Simulation summary

Zn and Ti co-doped wurtzite AlN (12.5% and 12.5% of cation sites, respectively), 0 GPa, Al36Zn6Ti6N48 quasirandom supercell, single configuration, one polar domain | r²SCAN+rVV10 | electronic (clamped-ion) part of the piezoelectric coefficient e33 -0.62 C/m² | ionic contribution to the piezoelectric coefficient e33 2.37 C/m² | clamped-ion elastic stiffness constant c33 432 GPa
Y-substituted wurtzite Ga0.75Sc0.25N (16.7% cation-site substitution), 0 GPa, Ga28Sc12Y8N48 quasirandom supercell, single configuration, one polar domain | r²SCAN+rVV10 | electronic (clamped-ion) part of the piezoelectric coefficient e33 -0.79 C/m² | ionic contribution to the piezoelectric coefficient e33 3.08 C/m² | clamped-ion elastic stiffness constant c33 325 GPa
Gd-substituted wurtzite AlN (8.33% cation-site substitution), (0001) film, biaxial strain ε = +3%, one Al44Gd4N48 quasirandom cell, no domain walls | r²SCAN+rVV10 | electronic (clamped-ion) part of the piezoelectric coefficient e33 -0.31 C/m² | ionic contribution to the piezoelectric coefficient e33 2.56 C/m² | clamped-ion elastic stiffness constant c33 391 GPa
Zn and Zr co-doped wurtzite AlN (25% and 25% of cation sites, respectively), 0 GPa, Al24Zn12Zr12N48 quasirandom supercell, single configuration, one polar domain | r²SCAN+rVV10 | electronic (clamped-ion) part of the piezoelectric coefficient e33 -0.65 C/m² | ionic contribution to the piezoelectric coefficient e33 3.39 C/m² | clamped-ion elastic stiffness constant c33 378 GPa
wurtzite AlN doped with Zn on 6.25% of cation sites and charge-compensated by vacancies on 2.08% of the N sites, 0 GPa, Al45Zn3N47 quasirandom supercell, single configuration, one polar domain | r²SCAN+rVV10 | electronic (clamped-ion) part of the piezoelectric coefficient e33 -0.41 C/m² | ionic contribution to the piezoelectric coefficient e33 1.97 C/m² | clamped-ion elastic stiffness constant c33 452 GPa
Sc-substituted wurtzite AlN (27.1% cation-site substitution), (0001) film, biaxial strain ε = +1%, one Al35Sc13N48 quasirandom cell, no domain walls | r²SCAN+rVV10 | electronic (clamped-ion) part of the piezoelectric coefficient e33 -0.44 C/m² | ionic contribution to the piezoelectric coefficient e33 3.01 C/m² | clamped-ion elastic stiffness constant c33 367 GPa
wurtzite Al0.75Sc0.25N doped with Si (18.8% of cation sites), charge-compensated by cation vacancies (6.25% of cation sites), 0 GPa, Al24Sc12Si9N48 quasirandom supercell, single configuration, one polar domain | r²SCAN+rVV10 | electronic (clamped-ion) part of the piezoelectric coefficient e33 -0.41 C/m² | ionic contribution to the piezoelectric coefficient e33 3.14 C/m² | clamped-ion elastic stiffness constant c33 400 GPa
wurtzite AlN with Si on 4.17% of the cation sites and C on 4.17% of the anion sites, 0 GPa, Al46Si2C2N46 quasirandom supercell, single configuration, one polar domain | r²SCAN+rVV10 | electronic (clamped-ion) part of the piezoelectric coefficient e33 -0.44 C/m² | ionic contribution to the piezoelectric coefficient e33 1.96 C/m² | clamped-ion elastic stiffness constant c33 476 GPa
Ca-substituted wurtzite ZnO (25% cation-site substitution), (0001) film, biaxial strain ε = -1%, one Zn36Ca12O48 quasirandom cell, no domain walls | r²SCAN+rVV10 | electronic (clamped-ion) part of the piezoelectric coefficient e33 -0.58 C/m² | ionic contribution to the piezoelectric coefficient e33 2.26 C/m² | clamped-ion elastic stiffness constant c33 261 GPa
Ga and La co-doped wurtzite AlN (4.17% and 4.17% of cation sites, respectively), 0 GPa, Al44Ga2La2N48 quasirandom supercell, single configuration, one polar domain | r²SCAN+rVV10 | electronic (clamped-ion) part of the piezoelectric coefficient e33 -0.51 C/m² | ionic contribution to the piezoelectric coefficient e33 2.00 C/m² | clamped-ion elastic stiffness constant c33 452 GPa
Yb-substituted polar orthorhombic HfO2 with Yb on 18.8% of cation sites and 4.69% of the O sites vacant to compensate it, zero stress, single Hf26Yb6O61 SQS, single domain, axis 1 ∥ long axis, axis 3 ∥ P (fluorite reference) | r²SCAN+rVV10 (remark: the polar phase is strongly distorted; a more distorted form of the stress-free polar phase is lower) | electronic (clamped-ion) part of the piezoelectric coefficient e33 0.37 C/m² | ionic contribution to the piezoelectric coefficient e33 0.00 C/m² | clamped-ion elastic stiffness constant c33 445 GPa
Ca-substituted polar orthorhombic HfO2 with Ca on 6.25% of cation sites and 3.12% of the O sites vacant to compensate it, (001) film with ε_xx = ε_yy = -2% in the film plane, one quasirandom Hf30Ca2O62 supercell, monodomain, index 1 for the long axis, index 3 for the polarization direction relative to fluorite | r²SCAN+rVV10 | electronic (clamped-ion) part of the piezoelectric coefficient e33 0.57 C/m² | ionic contribution to the piezoelectric coefficient e33 -1.28 C/m² | clamped-ion elastic stiffness constant c33 453 GPa